Calculated properties

[r2SCAN+rVV10] clean NiO(100) slab, etch step CCl4(g) → CCl3 (on 2 Ni) + Cl (on 1 Ni), where the CCl3 is held only through its Cl, with no bond from its C to the surface (CCl4 breaking its C-Cl bond), 1.38 nm² cell (remark: no Hubbard U): Cl-C separation at the saddle point (bond broken in the reaction) = 2.60 Å, lower bound on ν‡, the imaginary frequency at the saddle point = 100 1/cm